[r²SCAN+rVV10] C10H12Cl2CuN4O2 (P-1): electron density-of-states effective mass = 8.6 mₑ, effective density of states in the conduction band at 300 K = 6.3e+20 cm⁻³, CB1–CB2 separation within the CBM spin channel = 0.05 eV, hole effective mass = 13 mₑ, hole DOS mass mdh = 11 mₑ, effective density of states in the valence band at 300 K = 8.8e+20 cm⁻³